{"formula": "bare NiSi (010) substrate (Pnma axes, b < a, c)", "case": "surface Ni atom (bonded to 3 Si, and to N of the adsorbate; 0.2 Å above the adsorbate-free surface's top heavy atom) beside reacted NF3 (split into N (on Ni and Si) and 3 × F (on Si)), coverage = 0.89/nm2", "xc": "PBEsol ΔSCF on r2SCAN+rVV10 geometries", "remark": "its lab check passed, but had no case like this; the thin slab distorts; the surface is metastable, as it has a lower form; its calibration, in a metal, may not carry over; other products may be lower", "EB(Ni 2p3/2) (EF = 0, calibrated to one experimental line) [eV]": 852.57}